Simulation summary

Task: estimate the GW (G₀W₀@r²SCAN) result for Al₅Sc₃O₁₂ [Ia3̄d].
Answer: theoretical band gap 7.02 eV

Q: What does DFT-r2SCAN give for Hf3GaC [Cmcm]?
A: The shear modulus is 110 GPa and the Young's modulus is 267 GPa.

Q: What does DFT-r2SCAN give for the (100) surface of TaVNi [Amm2] (no spin)?
A: The surface energy is 2.73 J/m².

Task: estimate the DFT-r2SCAN result for Ga₂CoFe₅ [Pbam].
Answer: mass that the first step takes up as S 2.7 %

Task: estimate the DFT-r2SCAN result for the (11-20) surface of WFe2 [P63/mmc].
Answer: work function 4.24 eV

Task: estimate the r²SCAN+U result for Mo₂V₂O₁₁ [C2/m] (remark: not an altermagnet).
Answer: spin polarisation of a current along its best direction 0.00 %, largest altermagnetic splitting 0.00 eV and mean altermagnetic splitting 0.000 eV

Q: What does DFT-r2SCAN give for Al₂GeSe [I4̄2d]?
A: The shear modulus is 36 GPa and the Young's modulus is 90 GPa.

Q: What does r²SCAN+rVV10 give for Mg₂Si₅N₈ [Cc]?
A: The formation energy is -1.32 eV per atom.

Task: estimate the DFT-r2SCAN result for Ba4Mo3O10 [I4/mmm].
Answer: magnetic moment 0.00 μB per atom

Q: What does DFT-r2SCAN give for a (100) slab of AlTa₃C [Pm3̄m]?
A: The surface energy is 1.67 J/m².

Task: estimate the DFT-r2SCAN result for AlFeSi [I4mm].
Answer: formation energy -0.23 eV per atom

Task: estimate the DFT-r2SCAN result for KO₂ [Immm].
Answer: theoretical band gap 0.05 eV